When monoclinic NbV2Ga3 [C2/m, monoclinic] is calculated with DFT (PBEsol), the theoretical energy gap is 0.00 eV.
When cubic Mg2ScZn [F-43m, cubic] is calculated with HISS+SOC, the electronic density of states near the Fermi level (within about 0.2 eV) is 0.342 states/eV per atom and the avg. Fermi velocity v_F is 7.786 10⁵ m/s.
When rhombohedral Cd5SSe3Te [R3m, rhombohedral] ([11-20] axis strained uniaxially by +1.2%) is calculated with DFT (r2SCAN), the strain averaged over the two transverse directions is -0.428 %.
We ran DFT (r2SCAN) on Hf2MoN [Immm] and found that its volume per atom is 16.1 Å³ per atom.
We ran DFT (LDA) on orthorhombic YNi3Zn2 [Cmmm, orthorhombic] (remark: doubtful: it includes the strain energy of another functional's geometry) and found that its heat of formation is -0.42 eV/atom.
When triclinic GePb2Si2C4Sn [P1, triclinic] ([001] axis strained uniaxially by +0.5%) is calculated with DD-PBE0, the theoretical energy gap is 0.94 eV.
When tetragonal BeNaAgSiSe4 [I-4, tetragonal] is calculated with DFT (r2SCAN), the static ε_r is 8.9.
When monoclinic AlGaSb2O8 [P2, monoclinic] (-1% biaxial strain parallel to (001)) is calculated with DFT (r2SCAN), the strain energy per atom is 2.610 meV/atom and the average of the two in-plane principal stresses (tension taken as positive) is -4.138 GPa.
As measured, MgTiO3 (R-3) has a thermal conductivity of 7.53 W/(m K) (commercial dielectric ceramic grade). We ran PET-MAD-S 1.6 (machine-learned potential) on monoclinic MgTiO3 [C2/m, monoclinic] and found that its frequency of the lowest Γ-point optical mode (negative values denote imaginary frequencies) is 116.8 cm⁻¹, its Tr(κ_L)/3 at 300 K is 10.49 W m-1 K-1 and its direction-averaged lattice contribution to the thermal conductivity at 300 K with every element isotopically pure is 10.61 W m-1 K-1.
When monoclinic Bi4As2Se3O [Cm, monoclinic] is calculated with HISS, the theoretical min. direct gap is 0.975 eV and the hole effective mass (harmonic mean over directions) is 0.287 m_0.
We ran PET-OMat-S (machine-learned potential) on MgCu2SiTe4 [I-42m] and found that its VRH shear modulus G is 19.55 GPa, its modulus of elasticity (Hill average) is 51.65 GPa, its c11 is 65.61 GPa, its c12 is 40.39 GPa, its c13 is 40.18 GPa and its c33 is 60.08 GPa.
When rhombohedral Cd4MgSeTe4 [R3m, rhombohedral] is calculated with mTASK, the theoretical min. direct gap is 1.962 eV.
We ran DFT (LDA) on orthorhombic Zn2HfO4 [Cmmm, orthorhombic] and found that its mean clamped-ion dielectric constant is 4.593 and its n_∞ (orientational average) is 2.143.
When tetragonal K2SeCl4 [I4/mmm, tetragonal] is calculated with LAK, the heat of formation is -1.48 eV/atom.
When cubic LiCu3TiTe4 [P-43m, cubic] (+4.5% biaxial strain parallel to (111)) is calculated with hybrid DFT (HSE06), the frequency of the lowest Γ-point optical mode (negative values denote imaginary frequencies) is 55.74 cm⁻¹.
We ran optB88-vdW on trigonal In3NAs2 [P3m1, trigonal] ([0001] axis strained uniaxially by -1.5%) and found that its electronic density of states near the Fermi level (within about 0.2 eV) is 0.124 states/eV per atom.